DFT results

(0001)-oriented wurtzite-type ZnO between Re(0001) electrodes at zero bias (8-cation-plane film, A3 (hcp) Re strained to the film's in-plane lattice, single domain) was studied in r²SCAN+rVV10 (remark: this method missed its lab check; an interface reacted; a band edge is near the Fermi level in r2SCAN+rVV10, so carriers may spill into the film; includes any change in the interface's bonding), where its change in the electron barrier on polarization switching (pointing away from the electrode minus toward it) equals -0.82 eV and its effective screening length equals -0.040 Å.
Within LDA, sodium-doped HfO2, antipolar orthorhombic phase (Pbca), 6.25% of cation sites doped, 4.69% of oxygen sites vacant as compensation (relaxed lattice parameters and positions (zero stress), one Hf30Na2O61 SQS, no configurational averaging) (remark: not checked against measurements) is found to have a calculated band gap (counting any defect levels) of 3.96 eV.